DFT results

[LAK on r²SCAN geometries] amorphous InGaZnO4 of low density (4.75 g/cm³), O atom (neighbours Zn at 1.85 Å (which has 3 O), Zn at 1.91 Å (4 O), In at 2.17 Å (5 O); 2.7 Å from the defect) with the most spin in its sphere at interstitial H (charge 0; as H on metal; nearest metals Zn at 1.7 Å, Ga at 2.0 Å, Zn at 3.3 Å, Zn at 3.7 Å and In at 3.7 Å) (remark: a learned potential made the glass; the structure isn't a minimum in HSE06; this form is never the stable one in HSE06): net s spin on the atom (in its PAW sphere) = 0.006 electrons, net p spin on the atom (in its PAW sphere) = 0.229 electrons